Crystal, Case, Functional, Remark, Result
polar orthorhombic (Pca21) ZrO2 with Ga on 6.25% of the cation sites and compensating vacancies on 1.56% of the O sites, "(001) film at +2% biaxial strain, one quasi-random Zr30Ga2O63 cell, uniform polarization reversal with oxygen crossing the cation planes, through Pbcm", r2SCAN+rVV10, -, volume per cation site at the transition state 33.65 Å³; calculated band gap (at the transition state) 3.54 eV
rock salt ZnO with Na on 8.33% of the cation sites and Y on 8.33% of the cation sites, "stress-free, one quasi-random Zn40Na4Y4O48 cell", r2SCAN+rVV10, -, average volume per cation 20.34 Å³
antipolar Pbca Hf0.5Zr0.5O2 co-doped with 12.5% Y on the cation sublattice and 6.25% F on the anion sublattice, "relaxed lattice parameters and positions (zero stress), one Hf14Zr14Y4O60F4 SQS, no configurational averaging", r2SCAN+rVV10, -, average volume per cation 34.09 Å³
polar orthorhombic (Pca21) Hf0.5Zr0.5O2 with Y on 12.5% of the cation sites and compensating vacancies on 3.12% of the O sites, "clamped to the polar phase's (111) plane at +2% biaxial strain, in its own lowest orientation, one quasi-random Hf14Zr14Y4O62 cell", r2SCAN+rVV10, the best-oriented polar phase is strongly distorted, average volume per cation 34.79 Å³; mean in-plane stress (tensile positive) 5.3 GPa
"vacancy-compensated Sc-doped ZnO in the layered hexagonal phase, kept flat, with 12.5% Sc and 6.25% vacancies per cation site", "relaxed lattice parameters and positions (zero stress), one Zn39Sc6O48 SQS, no configurational averaging", r2SCAN+rVV10, -, average volume per cation 22.80 Å³; lattice parameter ratio c/a 1.309
polar orthorhombic (Pca21) HfO2 with In on 6.25% of the cation sites and compensating vacancies on 1.56% of the O sites, "(001) film at -2% biaxial strain, one quasi-random Hf30In2O63 cell, lowest unconstrained path found for polarization reversal in 32 formula units", r2SCAN+rVV10, -, volume per cation site at the transition state 32.36 Å³; calculated band gap (at the transition state) 4.35 eV
"Pca2₁ HfO2 with 6.25% La on cation sites, compensated by vacancies on 1.56% of O sites", "(001)-oriented film at -3% biaxial strain, single Hf30La2O63 special quasirandom structure, lowest unconstrained polarization-switching path found for 32 formula units", r2SCAN+rVV10, -, volume per cation site at the transition state 32.42 Å³; calculated band gap (at the transition state) 4.14 eV
"vacancy-compensated Si-doped Al0.75Sc0.25N in the layered hexagonal phase, kept flat, with 6.25% Si and 2.08% vacancies per cation site", "wz (0001) in-plane lattice, ε_∥ = -2%, 1 SQS, Al32Sc12Si3N48", r2SCAN+rVV10, -, average volume per cation 19.86 Å³; lattice parameter ratio c/a 1.470; mean in-plane stress (tensile positive) -37.0 GPa
"(Ca, Hf) co-doped layered hexagonal AlN with 8.33% Ca and 8.33% Hf on the cation sites, layers held flat", "wz (0001) in-plane lattice, ε_∥ = 0%, 1 SQS, Al40Ca4Hf4N48", r2SCAN+rVV10, -, average volume per cation 20.17 Å³; lattice parameter ratio c/a 1.418; mean in-plane stress (tensile positive) -27.7 GPa
"wz-Zn0.67Mg0.33O with Sn and compensating vacancies on 4.17% and 4.17% of the cation lattice sites, respectively", "0 GPa, one Zn28Mg16Sn2O48 quasirandom supercell, lowest of the unconstrained ferroelectric switching paths found, 48 formula units", r2SCAN+rVV10, -, volume per cation site at the transition state 22.84 Å³; c/a ratio at the saddle point 1.355; calculated band gap (at the transition state) 2.03 eV
polar orthorhombic (Pca21) Hf0.5Zr0.5O2 with Zn on 3.12% of the cation sites and W on 3.12% of the cation sites, "stress-free, one quasi-random Hf15Zr15ZnWO64 cell, lowest unconstrained path found for polarization reversal in 32 formula units", r2SCAN+rVV10, -, volume per cation site at the transition state 33.35 Å³; calculated band gap (at the transition state) 3.10 eV
Li-In co-doped wurtzite ZnO with 25% Li and 25% In on the cation sites, "zero stress, single Zn24Li12In12O48 SQS, homogeneous polarization switching via the nonpolar h-BN-like phase", r2SCAN+rVV10, -, volume per cation site at the transition state 23.56 Å³; c/a ratio at the saddle point 1.284; calculated band gap (at the transition state) 0.69 eV
o-ZrO2 (Pca2_1) anion-codoped with N (3.12% of the anion sites) and F (3.12% of the anion sites), "shift-across path via Pbcm (O crosses the cation planes), homogeneous reversal, Zr32O60N2F2 cell, zero stress", r2SCAN+rVV10, -, volume per cation site at the transition state 33.39 Å³; calculated band gap (at the transition state) 4.09 eV
"Pca2₁ Hf0.5Zr0.5O2 with 6.25% Sr on cation sites, compensated by vacancies on 3.12% of O sites", "(001)-oriented film at -2% biaxial strain, single Hf15Zr15Sr2O62 special quasirandom structure, lowest unconstrained polarization-switching path found for 32 formula units", r2SCAN+rVV10, -, volume per cation site at the transition state 33.09 Å³; calculated band gap (at the transition state) 4.22 eV
wurtzite GaN with Zn on 8.33% of the cation sites and Zr on 8.33% of the cation sites, "(0001) film at 0% biaxial strain, one quasi-random Ga40Zn4Zr4N48 cell, uniform polarization reversal through the layered hexagonal structure", r2SCAN+rVV10, -, volume per cation site at the transition state 22.59 Å³; c/a ratio at the saddle point 1.557; calculated band gap (at the transition state) 1.94 eV
Sr-doped antipolar orthorhombic Pbca Hf0.5Zr0.5O2 with 3.12% Sr on the cation sites and 1.56% charge-compensating O vacancies on the O sites, "coherent with the (111) plane of the polar phase at +3% biaxial strain, in its own most stable orientation, one SQS supercell (Zr16Hf15SrO63)", r2SCAN+rVV10, -, average volume per cation 34.89 Å³; mean in-plane stress (tensile positive) 10.1 GPa
"(Mg, Si) co-doped layered hexagonal AlN with 8.33% Mg and 8.33% Si on the cation sites, layers held flat", "wz (0001) in-plane lattice, ε_∥ = 0%, 1 SQS, Al40Mg4Si4N48", r2SCAN+rVV10, -, average volume per cation 18.45 Å³; lattice parameter ratio c/a 1.417; mean in-plane stress (tensile positive) -33.1 GPa
layered hexagonal (held flat) GaN with In on 16.7% of the cation sites, "clamped to the wurtzite phase's (0001) plane at -2% biaxial strain, one quasi-random Ga40In8N48 cell", r2SCAN+rVV10, -, average volume per cation 24.47 Å³; lattice parameter ratio c/a 1.772; mean in-plane stress (tensile positive) -19.9 GPa
"Pca2₁ HfO2 with 6.25% Eu on cation sites, compensated by vacancies on 1.56% of O sites", "zero stress, one Hf30Eu2O63 SQS supercell, coherent switching, oxygen moving across the cation planes, Pbcm pathway", r2SCAN+rVV10, 4f levels left out, volume per cation site at the transition state 32.90 Å³; calculated band gap (at the transition state) 3.82 eV
"Pca2₁ Hf0.5Zr0.5O2 with 6.25% Ca on cation sites, compensated by vacancies on 3.12% of O sites", "0% biaxially strained (111) film, disorder represented by a single Hf15Zr15Ca2O62 SQS, concerted polarization flip via Pbcm as the oxygens pass between cations from one side of their plane to the other", r2SCAN+rVV10, -, volume per cation site at the transition state 33.40 Å³; calculated band gap (at the transition state) 3.76 eV
Sc-doped antipolar orthorhombic Pbca HfO2 with 12.5% Sc on the cation sites and 3.12% charge-compensating O vacancies on the O sites, "coherent with the (001) plane of the polar phase at -2% biaxial strain, in its own most stable orientation, one SQS supercell (Hf28Sc4O62)", r2SCAN+rVV10, -, average volume per cation 32.83 Å³; mean in-plane stress (tensile positive) -1.2 GPa
polar orthorhombic (Pca21) ZrO2 with Si on 3.12% of the cation sites and Ce on 3.12% of the cation sites, "stress-free, one quasi-random Zr30SiCeO64 cell, uniform polarization reversal with the polar and spacer layers swapping roles", r2SCAN+rVV10, -, volume per cation site at the transition state 34.18 Å³; calculated band gap (at the transition state) 2.46 eV
wurtzite Al0.75Sc0.25N with C on 4.17% of the anion sites and O on 4.17% of the anion sites, "stress-free, one quasi-random Al36Sc12C2N44O2 cell, lowest unconstrained path found for polarization reversal in 48 formula units", r2SCAN+rVV10, -, volume per cation site at the transition state 22.64 Å³; c/a ratio at the saddle point 1.513; calculated band gap (at the transition state) 2.88 eV
wurtzite ZnS with Ca on 4.17% of the cation sites, "stress-free, one quasi-random Zn46Ca2S48 cell", r2SCAN+rVV10, -, average volume per cation 39.50 Å³; lattice parameter ratio c/a 1.637; average internal parameter u 0.3748
polar orthorhombic (Pca21) ZrO2 with Ce on 6.25% of the cation sites, "clamped to the polar phase's (111) plane at +1% biaxial strain, in its own lowest orientation, one quasi-random Zr30Ce2O64 cell", r2SCAN+rVV10, -, average volume per cation 34.79 Å³; mean in-plane stress (tensile positive) 3.6 GPa
zinc blende GaN with Zn on 25% of the cation sites and W on 8.33% of the cation sites, "stress-free, one quasi-random Ga32Zn12W4N48 cell", r2SCAN+rVV10, -, average volume per cation 23.37 Å³
Be-Ti co-doped wurtzite AlN with 25% Be and 25% Ti on the cation sites, "zero stress, single Al24Be12Ti12N48 SQS, homogeneous polarization switching via the nonpolar h-BN-like phase", r2SCAN+rVV10, -, volume per cation site at the transition state 19.30 Å³; c/a ratio at the saddle point 1.306; calculated band gap (at the transition state) 0.51 eV
"(Li, P) co-doped layered hexagonal GaN with 8.33% Li and 8.33% P on the cation sites, layers held flat", "relaxed lattice parameters and positions (zero stress), one Ga40Li4P4N48 SQS, no configurational averaging", r2SCAN+rVV10, -, average volume per cation 21.54 Å³; lattice parameter ratio c/a 1.401
"Al0.67Sc0.33N (wurtzite), Y content 16.7% of cation sites", "biaxially strained (+3%) (0001) film, single Al24Sc16Y8N48 SQS, coherent polarization reversal through the layered hexagonal phase", r2SCAN+rVV10, -, volume per cation site at the transition state 24.05 Å³; c/a ratio at the saddle point 1.288; calculated band gap (at the transition state) 1.37 eV
"ZrO2, tetragonal, S.G. P42/nmc, cation sites 3.12% Sr and 6.25% Nb", "relaxed lattice parameters and positions (zero stress), one Zr29Nb2SrO64 SQS, no configurational averaging", r2SCAN+rVV10, -, average volume per cation 33.76 Å³
"Pca2₁ HfO2 with 6.25% Sr on cation sites, compensated by vacancies on 3.12% of O sites", "(111)-oriented film at 0% biaxial strain, single Hf30Sr2O62 special quasirandom structure, lowest unconstrained polarization-switching path found for 32 formula units", r2SCAN+rVV10, -, volume per cation site at the transition state 33.46 Å³; calculated band gap (at the transition state) 4.27 eV
"(Mg, Si) co-doped layered hexagonal AlN with 16.7% Mg and 16.7% Si on the cation sites, layers held flat", "wz (0001) in-plane lattice, ε_∥ = +3%, 1 SQS, Al32Mg8Si8N48", r2SCAN+rVV10, -, average volume per cation 19.02 Å³; lattice parameter ratio c/a 1.328; mean in-plane stress (tensile positive) -13.2 GPa